Simulation summary

CdZn₃Se₂STe [Cm] was studied in SCAN, where its calculated band gap Eg equals 1.19 eV. Within r²SCAN, Li4ZrS4 [I-42m] is found to have a V/N of 22.1 Å³ per atom. Within DFT-LDA, ZnPtSn [F-43m] is found to have a D(E) averaged from about 0.2 eV below to about 0.2 eV above EF of 0.370 states/eV per atom, an average Fermi velocity of 11.12 10⁵ m/s, a Hill-averaged shear modulus GH of 24.07 GPa, an E_VRH of 68.07 GPa, an elastic tensor component C11 of 156.4 GPa and an elastic tensor component C12 of 120.1 GPa. Within r²SCAN, CsK₂Ag₃Sb₂ [R-3m] (in the unit cell of RbK₂Ag₃Sb₂) is found to have a calculated smallest valence-to-conduction band gap at the same k-point of 1.315 eV. PtAl₄Si [R-3m] was studied in GGA-PBEsol, where its D(E) averaged from about 0.2 eV below to about 0.2 eV above EF equals 0.306 states/eV per atom. Ti4Mn [I4/m] (on the lattice of Ti4Mo) was studied in GGA-PBEsol, where its D(E) averaged from about 0.2 eV below to about 0.2 eV above EF equals 1.457 states/eV per atom. PbRu₂O₆ [P-31m] was studied in GGA-PBEsol, where its elastic tensor component C44 equals 43.11 GPa, its Hill-averaged Poisson ratio equals 0.305, its longitudinal wave velocity of the polycrystalline aggregate equals 4.660 km s⁻¹, its shear sound speed (polycrystalline) equals 2.469 km s⁻¹ and its Debye temperature from elastic constants equals 347.7 K. NaY₂AgSe₄ [P2/m] (at 1 GPa) was studied in HSE, where its calculated smallest valence-to-conduction band gap at the same k-point equals 2.867 eV. Within DFT-LDA, ZrZn [P4/mmm] is found to have a D(E) averaged from about 0.2 eV below to about 0.2 eV above EF of 0.288 states/eV per atom. Within HSE, ScHgZnAl [F-43m] is found to have a V/N of 18.4 Å³ per atom. BaPbSn₂F₈ [Imm2] was studied in HLE17, where its hole effective mass mh* harmonically averaged over directions equals 2.632 m_e. Within PET-OMat-S+D3(BJ) (machine-learned potential), CaMgAsI [R-3m] (in the unit cell of CaMgSbI) is found to have a min. optical phonon freq. at Γ (imag. as negative) of 34.43 cm^-1. Within GGA-PBEsol, Pb₃SnO₆ [R-3] (-1% uniaxial deformation along [11-20]) is found to have a low-frequency dielectric constant of 49.2. ordered NiSe₀.₂₅Te₀.₇₅ [R3m] was studied in r²SCAN, where its calculated band gap Eg equals 0.00 eV. Within GGA-PBEsol, Cu₇Ge [Fm-3m] (shear strain of +2.25% between the [110] and [001] directions) is found to have an electrical resistivity at 300 K of 6.0 μΩ-cm. Within HSE, AlBAs2 [P-4m2] (+0.75% biaxial strain in the (001) plane) is found to have a V/N of 18.1 Å³ per atom.